DFT results

formula	space group	theory	elastic stiffness coefficient c13 [GPa]	elastic stiffness coefficient c33 [GPa]	elastic stiffness coefficient c44 [GPa]	ν_VRH	longitudinal sound speed in the polycrystalline material [km/s]	transverse elastic wave velocity in the polycrystal [km/s]
CoCuIn	I4mm	GGA-PBEsol	138.7	169.3	83.58	0.356	4.716	2.232
KS2Zr	R-3m, #166	r²SCAN	35.78	107.2	41.34	0.239	5.608	3.283